| Crystal | System | Theory | Remark | ΔEr averaged over coverage from 0 to this value [eV] |
|---|---|---|---|---|
| hydroxylated rutile SnO2(110), with 4.7 terminal OH and 4.7 bridging OH per nm², after replacing 9.3 OH per nm² by F | reaction OH(surface) + 1/2 F2(g) → F(surface) + 1/2 O2(g) + 1/2 H2(g), 1.29 nm² cell | HSE06//r²SCAN+rVV10 | not checked against measurements; sensitive to the slab's thickness | -0.32 |